Calculated properties

GGA-PBEsol predicts that brizziite (NaSbO₃) (biaxial ε_∥ = +0.5%, (0001) plane) has a strain normal to the (0001) plane of -0.302 %.
r²SCAN predicts that Rb5AgTe3 (P-62m) has an energy of formation of -0.95 eV/atom.
PET-MAD-S 1.6 (machine-learned potential) predicts that RuAl2 (Fddd) (-2% uniaxial strain along [100]) has a volume of 13.6 Å³/atom.
MACE-MPA-0+D3(BJ) (machine-learned potential) gives Al₄SbAs₃ (#215) (biaxial ε_∥ = -0.75%, (001) plane) (remark: without LO-TO splitting) a top optical phonon of 340 cm-1.